First-principles data

* InYN₂ (P4/mmm, no. 123): DFT-PBE shear modulus (VRH average) 98.67 GPa, Hill-averaged Young's modulus 243.1 GPa, stiffness matrix element C11 294.7 GPa, stiffness matrix element C12 63.91 GPa, stiffness matrix element C13 94.05 GPa, stiffness matrix element C33 265.4 GPa
* BN (P6₃/mmc, no. 194), +2% (0001) biaxial strain, out-of-plane dimension fixed: r²SCAN+rVV10 frequency of the lowest Γ-point optical mode (negative values denote imaginary frequencies) 28.87 cm^-1